According to r²SCAN, γ-CuTi has an interband part of Im ε(ω) at a photon energy of 0.5 eV of 7.9, an interband part of Im ε(ω) at a photon energy of 0.75 eV of 14, an interband part of Im ε(ω) at a photon energy of 1 eV of 23, an interband part of Im ε(ω) at a photon energy of 1.25 eV of 31, an interband part of Im ε(ω) at a photon energy of 1.5 eV of 31 and an interband part of Im ε(ω) at a photon energy of 2 eV of 32.

According to r²SCAN, hexagonal GaZnFe4C2 in P-6m2, hexagonal has an interband part of Im ε(ω) at a photon energy of 3 eV of 13 and an interband part of Im ε(ω) at a photon energy of 5 eV of 16.

According to r2SCAN+rVV10, AgTa2Te4 in Pm has an interband part of Im ε(ω) at a photon energy of 3 eV of 11 and an interband part of Im ε(ω) at a photon energy of 5 eV of 13.

At the r²SCAN level, tetragonal PtRh6Ni in P4/mmm, tetragonal shows an interband part of Im ε(ω) at a photon energy of 0.5 eV of 193, an interband part of Im ε(ω) at a photon energy of 0.75 eV of 96, an interband part of Im ε(ω) at a photon energy of 1 eV of 63, an interband part of Im ε(ω) at a photon energy of 1.25 eV of 55, an interband part of Im ε(ω) at a photon energy of 1.5 eV of 45 and an interband part of Im ε(ω) at a photon energy of 2 eV of 29.

At the r²SCAN level, tetragonal NiCo2Y3 in P4/mmm, tetragonal shows an interband part of Im ε(ω) at a photon energy of 3 eV of 12 and an interband part of Im ε(ω) at a photon energy of 5 eV of 9.4.

According to r²SCAN, YAu3Zn2 in P63/mmc has an interband part of Im ε(ω) at a photon energy of 3 eV of 7.1 and an interband part of Im ε(ω) at a photon energy of 5 eV of 6.3.

According to r²SCAN, tetragonal ZrInBa2O6 in P4/mmm, tetragonal has an interband part of Im ε(ω) at a photon energy of 3 eV of 0.06 and an interband part of Im ε(ω) at a photon energy of 5 eV of 0.53.

At the r²SCAN level, Y3IrAg2In3 in P-62m shows an interband part of Im ε(ω) at a photon energy of 3 eV of 8.2 and an interband part of Im ε(ω) at a photon energy of 5 eV of 6.9.